DFT results

DFT-r2SCAN predicts that the (110) surface of α-PbO2-type SnO2 in Pbcn (ending in O over Sn) has an outward relaxation of surface O atoms relative to the slab center of -0.01 Å.
DFT-r2SCAN gives a Co8Pt3(010) slab in C2/m (Co8Pt3 termination above Co8Pt3) an outward relaxation of surface Co atoms relative to the slab center of -0.07 Å and an outward relaxation of surface Pt atoms relative to the slab center of 0.02 Å.
DFT-r2SCAN predicts that a Sr6BiAl(BO3)6(10-11) slab in R-3 (a half layer of AlO2 termination above O) has an outward relaxation of surface Al atoms relative to the slab center of -0.27 Å.
DFT-r2SCAN gives an Al7C3N3(10-10) slab in P6_3mc (Al4CN2 termination above Al6C4N2) an outward relaxation of surface C atoms relative to the slab center of 0.11 Å.
r²SCAN+rVV10 predicts that a LaI3(001) slab in Cmcm (I termination above LaI) has an outward relaxation of surface I atoms relative to the slab center of 0.10 Å.
DFT-r2SCAN predicts that the (10-10) surface of CaTa4O11 in P6322 (ending in 2 O over 2 O and 2 Ta) has an outward relaxation of surface O atoms relative to the slab center of 0.13 Å.
r²SCAN+rVV10 predicts that an In3GaSb4(210) slab in P-43m (a half layer of InGa termination above Sb) has an outward relaxation of surface In atoms relative to the slab center of -0.83 Å and an outward relaxation of surface Ga atoms relative to the slab center of -1.27 Å.
DFT-r2SCAN gives a CaHf2Rh3(101) slab in P4/mmm (Hf termination above Rh) an outward relaxation of surface Hf atoms relative to the slab center of -0.19 Å.
DFT-r2SCAN predicts that a MgCd4O5(210) slab in I-4 (O termination above MgCd4O3) has an outward relaxation of surface O atoms relative to the slab center of -0.04 Å.
r²SCAN+rVV10 gives a CeYb3S6(100) slab in P2_1/m (S termination above Yb) an outward relaxation of surface S atoms relative to the slab center of 0.15 Å.
DFT-r2SCAN predicts that a V3Mn2Ru(100) slab in P4/mmm (a half layer of V termination above Mn2Ru) has an outward relaxation of surface V atoms relative to the slab center of -0.08 Å.
DFT-r2SCAN predicts that a Ti3P(001) slab in P4_2/n (Ti (out of TiP) termination above P (out of TiP) and Ti) has an outward relaxation of surface Ti atoms relative to the slab center of -0.26 Å.